Task: estimate the r2SCAN result for a (100)-cut slab of Sn₄Rh₃ (about 12 Å thick, with Cu for the outermost Rh).
Answer: electron work function 4.39 eV

Q: What does PBEsol give for PdIrHf₂(0 1 0) [Cmcm] (9.6 Å film)?
A: The near-Fermi-level density of states (DOS, window half-width ≈ 0.2 eV) is 0.936 states/eV per atom.